First-principles data

compound; case; theory; remark; Q_B(H) [e]
an O vacancy holding one H in amorphous InGaZnO4; charge 0, with H bonded to Zn at 1.65 Å, Zn at 2.11 Å, In at 2.25 Å, and 2.65 Å from the nearest O; DFT-r2SCAN; a learned potential made the glass; -0.39